With DLPNO-CCSD(T)/CBS//B3LYP-D4 plus ωB97M-V/SMD solvation, we obtain for the aqueous cleavage of the Si-H bond of SiH(SiH3)2-H (a cluster model of silicon) by acid hydrolysis with H3O⁺ (microsolvated by 3 additional H2O, c(etchant) = 1 mol/L, direct path without an adduct) (remark: this method missed its lab check; probably too high, as the hydronium must stay beside the bond) a Gibbs free energy of the reactant complex relative to the separated reactants at 25 °C of 36.1 kJ mol⁻¹, a Gibbs free energy of activation for Si–O bond formation, Si–H bond cleavage and 2 H transfers at 25 °C relative to the separated reactants of 150.4 kJ mol⁻¹ and a ΔG(separated reactants → product complex) at 25 °C of 4.1 kJ mol⁻¹.